Computed values

Zn5Al2S8 (I-4m2); r²SCAN+SOC; valence spin splitting 0.00 meV; conduction spin splitting 0.00 meV
C15H11NO2S (P-1); r²SCAN+SOC; valence spin splitting 0.00 meV; valence spin splitting coefficient α 0.00 eV Å; conduction spin splitting 0.00 meV; conduction spin splitting coefficient α 0.00 eV Å
C33H34BLiN2O6 (P1); r²SCAN+SOC; valence spin splitting 0.00 meV; conduction spin splitting 0.00 meV
Ag3IO6 (C2/m); r²SCAN+SOC; valence spin splitting 0.00 meV; valence spin splitting coefficient α 0.00 eV Å; conduction spin splitting 0.00 meV; conduction spin splitting coefficient α 0.00 eV Å
LiBiMo2O8 (I-4); r²SCAN+SOC; valence spin splitting 13 meV; conduction spin splitting 220 meV
WSeS (P-3m1); r²SCAN+SOC; valence spin splitting 0.00 meV; valence spin splitting coefficient α 0.00 eV Å; conduction spin splitting 0.00 meV; conduction spin splitting coefficient α 0.00 eV Å
TlCu2IBr2 (P21/m); r²SCAN+SOC; valence spin splitting 0.00 meV; valence spin splitting coefficient α 0.00 eV Å; conduction spin splitting 0.00 meV; conduction spin splitting coefficient α 0.00 eV Å
RbAg2Cd2Cl7 (I4/mmm); r²SCAN+SOC; valence spin splitting 0.00 meV; valence spin splitting coefficient α 0.00 eV Å; conduction spin splitting 0.00 meV; conduction spin splitting coefficient α 0.00 eV Å
Rb2Y2PtO6 (C2/m); r²SCAN+SOC; valence spin splitting 0.00 meV; valence spin splitting coefficient α 0.00 eV Å; conduction spin splitting 0.00 meV; conduction spin splitting coefficient α 0.00 eV Å
NaCaYCdF8 (I-4m2); r²SCAN+SOC; valence spin splitting 0.00 meV; conduction spin splitting 0.00 meV
C12H16Br2O2 (P-1); r²SCAN+SOC; valence spin splitting 0.00 meV; valence spin splitting coefficient α 0.00 eV Å; conduction spin splitting 0.00 meV; conduction spin splitting coefficient α 0.00 eV Å
weberite Pb2Sb2O7 (Ima2); r²SCAN+SOC; valence spin splitting 0.00 meV; conduction spin splitting 34 meV